AlNb4B (#124), (101) facet, film thickness 5.8 Å by r2SCAN meta-GGA → work function 3.77 eV
Al3Ag4, thin (100)-oriented layer, roughly 11 Å in thickness, a {211} face of the cubic parent, outermost silver substituted with lithium by N12 → work function 2.62 eV
Pd2NbZr3 (#123), (110) facet, film thickness 9.5 Å by HSE06 hybrid DFT → work function 3.89 eV
TiMoSe4 (Cm), sheet, 1 layer by rVV10 → work function 5.71 eV
TiScLa2O6 (#14), (010) facet, film thickness 11.3 Å by DFT (PBEsol) → work function 2.62 eV
Mg2Pd3Sb (P-3m1), (11-20) surface, 9.1 Å film by DFT (PBEsol) → work function 4.16 eV
Ni2YbGe2 (#139), (100) facet, film thickness 6.0 Å by DFT (PBEsol) → work function 4.03 eV
Pd5Ag4Zn (P4/mmm), (110) surface, 4.0 Å film by DFT (PBEsol) → work function 4.95 eV
Zn2CoMn (#139), (100) facet, film thickness 5.5 Å by SOGGA → work function 4.29 eV
Pd2Au2Ag3 (C2/m), (100) surface, 8.8 Å film by HSE06 hybrid DFT (remark: doubtful) → work function 4.43 eV
PdNi2Al3 (P4/mmm), (110) surface, 8.2 Å film by r2SCAN meta-GGA → work function 4.80 eV
LaCuIrGe2 (I-4m2), (100) surface, 6.3 Å film by BEEF-vdW → work function 3.82 eV
Ti2Ge (#139), (001) facet, film thickness 21.4 Å by HISS → work function 3.68 eV
Ni3PtCo3 (#176), (0001) facet, film thickness 8.2 Å by r2SCAN+rVV10 → work function 5.05 eV
ZrHf2CN2 (#71), (001) facet, film thickness 9.7 Å by r2SCAN+SOC → work function 2.89 eV
In2AgAu6, thin (100)-oriented layer, thickness t ≈ 9 Å by HSEsol → work function 4.50 eV
InZnY2, thin (110)-oriented layer, roughly 10 Å in thickness, outermost In sites occupied by Al by r2SCAN meta-GGA → work function 3.64 eV
V2TiN (#129), (100) facet, film thickness 4.5 Å by r2SCAN meta-GGA → work function 3.53 eV
Ti2ScN3 (#71), (010) facet, film thickness 6.4 Å by r2SCAN meta-GGA → work function 2.54 eV
Mg2AuSn (P4/mmm), (110) surface, 13.8 Å film by HSE06 hybrid DFT → work function 3.91 eV
L12 Pd3V, (111) facet, film thickness 6.6 Å by r2SCAN meta-GGA → work function 4.69 eV
ReMo4S9Te (#8), isolated sheet, thickness 1 layer by r2SCAN+D3(BJ) (remark: doubtful) → work function 3.97 eV
Ti3Rh2Pd (P4/mmm), (110) surface, 4.1 Å film by r2SCAN+SOC → work function 4.13 eV
TiV6Mn2 (C2/m), (100) surface, 4.4 Å film by r2SCAN meta-GGA (remark: doubtful) → work function 3.61 eV